Formula & Symmetry & Case & Method & Result \\
\hline
monoclinic AgGaTeSe & Cc, #9 & - & r2SCAN+rVV10 and r2SCAN & elastic tensor component C$_{46}$ -1.3 GPa \\
scheelite-type ScVO$_4$ & I4$_1$/a, #88 & free carriers (electrons) & r2SCAN + SOC & 900 K Seebeck coefficient when doped to 1e+18 carriers per cubic centimeter -872 μV K⁻¹; 900 K Seebeck coefficient when doped to 1e+19 carriers per cubic centimeter -674 μV K⁻¹; 900 K Seebeck coefficient when doped to 1e+20 carriers per cubic centimeter -476 μV K⁻¹; 900 K Seebeck coefficient when doped to 1e+21 carriers per cubic centimeter -277 μV K⁻¹ \\